Simulation summary

Crystal & Symmetry & Functional & Result \\
\hline
Sc6Al2N & Fm-3m & r2SCAN & frequency of the highest phonon mode 479 cm^-1; average phonon frequency ⟨ω⟩ 226 cm^-1; Debye temperature θ_D from the average phonon frequency 433 K; largest phonon band gap 111 cm^-1; zero-point energy 42.0 meV atom⁻¹; specific isochoric heat capacity c_v at T = 298 K 0.595 J/g·K \\
tetragonal Co2Sr3O4Cl2 & I4/mmm, no. 139 & r2SCAN+U & frequency of the highest phonon mode 617 cm^-1; maximum ω_LO(Γ) 577 cm^-1; average phonon frequency ⟨ω⟩ 232 cm^-1; Debye temperature θ_D from the average phonon frequency 445 K; largest phonon band gap 0 cm^-1; zero-point energy 43.2 meV atom⁻¹ \\